| Crystal | Space group | System | Method | Result |
|---|---|---|---|---|
| Mn₂Fe₂Co₃ | I4/mmm, no. 139 | - | PBEsol+DMFT | largest screened d-shell local moment in the paramagnetic phase 2.065 μ_B; largest unscreened (instantaneous) d-shell local moment 2.522 μ_B |
| Mn₃Fe₃Pt₂Ni₂ | P4mm, no. 99 | Al_{Fe} (next to 8 Fe and 4 Mn), x_Al = 16.7% | PBEsol+DMFT | largest screened d-shell local moment in the paramagnetic phase 3.541 μ_B; largest unscreened (instantaneous) d-shell local moment 3.699 μ_B |
| Cr₃Se₄ | P-1, no. 2 | - | PBEsol+DMFT | largest screened d-shell local moment in the paramagnetic phase 3.353 μ_B; largest unscreened (instantaneous) d-shell local moment 3.585 μ_B |
| Ta3WRu2 | P4/mmm | - | PBEsol+DMFT | largest screened d-shell local moment in the paramagnetic phase 0.128 μ_B; largest unscreened (instantaneous) d-shell local moment 1.502 μ_B; quasiparticle mass renormalization 1.099 |